At the DFT-r2SCAN level, Ir9Ag2Cu (space group Pm) (remark: doubtful: it includes the strain energy of another functional's geometry) shows a formation energy per atom of 0.2 eV per atom.
At the DFT-PBE level, tetragonal TaMo3Ge4Si4 (space group I4mm) shows a formation energy per atom of -0.3 eV per atom.
According to AM05, ZrMoCN (space group P3m1) (remark: doubtful: it includes the strain energy of another functional's geometry) has a formation energy per atom of -0.9 eV per atom.
At the r2SCAN+D3(BJ) level, monoclinic YIn3O6 (space group Pc) shows a formation energy per atom of -2.4 eV per atom.
At the PET-OMat-S+D3(BJ) (machine-learned potential) level, tetragonal K2Ag2TiTe4 (space group P42/mcm) shows a formation energy per atom of -0.7 eV per atom.
According to PBE+D3(BJ), an ultrathin sheet of orthorhombic MgSn3O4 (space group Pmm2) (1 layer) has a formation energy per atom of -1.5 eV per atom.
According to SCAN, triclinic In3AlGa2P5As (space group P1) (remark: doubtful: it includes the strain energy of another functional's geometry) has a formation energy per atom of -0.4 eV per atom.
According to DFT-PBEsol, tetragonal Cu2TlTe2 (space group I4/mmm) has a formation energy per atom of -0.1 eV per atom. When Cu2TlTe2 (I4/mmm) is measured, the formation enthalpy is -92 kJ/mol (298 K, EMF).
At the DFT-r2SCAN level, orthorhombic Ni6CuIn2Au3 (space group Pmm2) (remark: doubtful: it includes the strain energy of another functional's geometry) shows a formation energy per atom of 0.1 eV per atom.
At the DFT-PBEsol level, orthorhombic NiGe (space group Pnma) shows a formation energy per atom of -0.4 eV per atom.
According to DFT-r2SCAN, monoclinic SnGe2Si5 (space group Cm) has a formation energy per atom of 0.1 eV per atom.
According to PBE+D3(BJ), W2Mo2S5Se3 (space group Cm) has a formation energy per atom of -0.8 eV per atom.
At the PET-OMat-S (machine-learned potential) level, monoclinic MgPb (space group C2/m) shows a formation energy per atom of 0.0 eV per atom.
At the optB88-vdW level, trigonal Cs2CoNiCl6 (space group P-3m1) (remark: doubtful: it includes the strain energy of another functional's geometry) shows a formation energy per atom of -1.5 eV per atom.
According to rev-vdW-DF2, monoclinic AgP2VSe6 (space group C2) (remark: doubtful: the cells may differ in a second way, such as a distortion that only some of them made, so their differences needn't come from the stated change) has a formation energy per atom of -0.2 eV per atom.
According to PBE+D3(BJ), epsilon-gallium(II) telluride has a formation energy per atom of -0.3 eV per atom. As measured, GaTe (C2/m) has a formation enthalpy of -78.8 kJ/mol (298 K, calorimetry).